Calculations on orthorhombic NbAl2 (Cmmm, No. 65) with r2SCAN yield a formation enthalpy of -0.40 eV/atom.
With r2SCAN, we obtain for tetragonal Nb2MnFe5B2 (P4/mbm, No. 127) a formation enthalpy of -0.16 eV/atom.
With r2SCAN, we obtain for tetragonal ordered Hf0.5Zr0.5Ir2Zn (P4/mmm, No. 123) a formation enthalpy of -0.77 eV/atom.
Calculations on monoclinic La3NiZn (C2/m, No. 12) with r2SCAN yield a formation enthalpy of -0.23 eV/atom.
Calculations on Zr3Co8Au (P3m1) with r2SCAN yield a formation enthalpy of -0.21 eV/atom.
With r2SCAN, we obtain for Ir2InB2 (Fddd) a formation enthalpy of -0.22 eV/atom.
Calculations on rhombohedral CaRuPd2Ga4 (R-3m, No. 166) with r2SCAN yield a formation enthalpy of -0.55 eV/atom.
Calculations on tetragonal BaNiCuGe2 (I-4m2, No. 119) with r2SCAN yield a formation enthalpy of -0.39 eV/atom.
With r²SCAN+rVV10, we obtain for rhombohedral Cs3GaU3S8 (R-3m, No. 166) a formation enthalpy of -1.56 eV/atom.
Calculations on TiPd6Sn (P4/mmm) with r2SCAN yield a formation enthalpy of -0.58 eV/atom.
With r2SCAN, we obtain for monoclinic Ca2Ir2Zn3Sn (Cm, No. 8) a formation enthalpy of -0.45 eV/atom.
Calculations on monoclinic Sr2Pt5B4 (C2/m, No. 12) with r2SCAN yield a formation enthalpy of -0.62 eV/atom.